r2SCAN run on Ge segregant at the O-terminated Ir(111)/SiO2(0001) coincidence interface (SiO2 as α-quartz), lowest-energy site, one solute atom per 0.83 nm², 13:4 surface unit cell match, twist angle 13.9°, SiO2 strain -0.4% and -0.4% (remark: an idealized interface, with no sites tried inside the SiO2; the partner has distorted) finished: shortest Ge-O distance from the solute = 1.77 Å, shortest Ge-Ir distance from the solute = 2.40 Å, Bader charge on the Ge solute atom = 1.62 e, V_Voronoi of the Ge solute = 11.9 Å³